DFT results

r2SCAN meta-GGA predicts that C bound to a monovacancy in Ti (space group No. 194) (exposed to CH₄ and H₂ at 1 bar each, equilibrium vacancy population, compound formation suppressed) (remark: not checked against measurements; a site further from the vacancy may bind it more) has a log10 of the solubility in C atoms per host atom (100 °C) of -12.2 and a log10 of the solubility in C atoms per host atom (400 °C) of -4.1.
r2SCAN meta-GGA predicts that HfO₂ in the polar orthorhombic Pca2_1 structure with La replacing 3.12% and Sc replacing 3.12% of the cations, charge-balanced by vacancies on 1.56% of the O sites (cell and ions relaxed to zero stress, single Hf₃₀LaScO₆₃ SQS cell) (remark: not checked against measurements) has a lattice constant a of 5.256 Å, a lattice constant b of 5.037 Å and a lattice constant c of 5.083 Å.
harmonic transition-state theory on rev-vdW-DF2 predicts that N₂H₄* → NH₂NH* + H* on Mo(110) precovered with 7.1 NH/nm² (A = 1.12 nm²) (remark: this method missed its lab check on clean surfaces' barriers; the layer has a lower arrangement that the search missed; the layer rearranges into a higher form than its reference, and a lower one may exist; the search may have missed a lower arrangement of the layer; any barrier to entering the layer is left out) has a log10 of the reaction probability per collision from the gas (300 °C, if the layer doesn't block it) of -0.1.
HSE06 hybrid DFT gives amorphous Ga₂O₃ with one O atom replaced by N (O site, d(Ga–O) = 1.83, 1.90, 1.93 Å in the defect-free cell) (remark: a learned potential made the glass; not checked against measurements, and a related check on crystals missed; a single hole may be bound too weakly; one site in one model) an effective correlation energy U of 0.33 eV.